Simulation summary

Crystal  Symmetry  Method  Result
Ni₃Sc₃Y₂  P4/mmm, No. 123  DFT (r2SCAN)  ΔH_f -0.3 eV atom⁻¹
AlCo₄Fe₄MnTi₃Si₃  Fm3̄m, No. 225  DFT (r2SCAN)  ΔH_f -0.5 eV atom⁻¹
ScMnMg₃N₄  P2/c, No. 13  hybrid DFT (HSE06)  ΔH_f -0.9 eV atom⁻¹
WTaCaC  Cmcm, No. 63  DFT (r2SCAN)  calculated density 8.78 g/cc; E_hull (compound itself excluded from the hull) 76 meV atom⁻¹; atomisation energy per atom 6.68 eV atom⁻¹; D(E_F) 0.38 per eV per atom
MoSbO4  I41md  r2SCAN+U  shear modulus 84 GPa; Young's modulus 222 GPa
BiAg₅SeS₃  P2₁, No. 4  r2SCAN+rVV10  ΔH_f -0.2 eV atom⁻¹
Co₁₅CrSc₈  R3̄m, No. 166  DFT (r2SCAN)  calculated density 6.46 g/cc; E_hull (compound itself excluded from the hull) 22 meV atom⁻¹; atomisation energy per atom 4.69 eV atom⁻¹; D(E_F) 0.86 per eV per atom
KSc₃In₃NO₂F₂₀  P1̄, No. 2  DFT (r2SCAN)  ΔH_f -3.1 eV atom⁻¹
CuY₃O₅  P2₁/m, No. 11  DFT (r2SCAN)  average volume per atom 15 Å³/atom
B5C2  Aea2  AFQMC on cohesion (against r2SCAN)  AFQMC correction to the cohesive energy -0.16 eV atom⁻¹
Mn₃CuLa₄P₃O₄Te  Pmm2, No. 25  DFT (r2SCAN)  calculated E_g 0.5 eV
RuP  Pnma  r2SCAN+rVV10  ΔH_f -0.6 eV atom⁻¹